Calculated properties

Formula	Symmetry	Theory	net magnetization [μB/atom]
K2PdTe2	Cmc21	DFT-r2SCAN	0.00
CoMnO₃(OH)	P2₁/m, monoclinic	DFT-r2SCAN	0.00
YCuZn2Te4	R3m	DFT-r2SCAN	0.00
LaLuAl₂O₆	R3, rhombohedral	DFT-r2SCAN	0.00
Pt₃Ga	Imma, orthorhombic	DFT-PBE	0.00
K₂CuTaS₄	Fddd, orthorhombic	DFT-HSE06	0.00
W₂BeB	Amm2, orthorhombic	DFT-PBE	0.00
NaSnP	P63mc	vdW-DF3-opt2	0.00